Calculated properties

[r2SCAN] GaSb (F-43m) at a substitutional Zn doping level of 2.7×10²⁰ cm⁻³ (Ga-site dopant fraction x = 1.56%), neutral dopants in a periodic supercell, undoped r2SCAN+rVV10 lattice parameters: mean linear strain ε_lin if the fixed-cell constraint were released = -0.031 %, lattice strain Δa/a_0 normalised by the number of dopant atoms per unit volume = -1.14 Å3